Simulation summary

Q: What does DFT (r2SCAN) give for Ba2Hg2O3I2 [P-1]?
A: The formation energy per atom is -1.64 eV/atom.

Task: estimate the DFT-PBE result for sodium potassium fluorosilicate [F$\bar{4}$3m].
Answer: formation energy per atom -3.10 eV/atom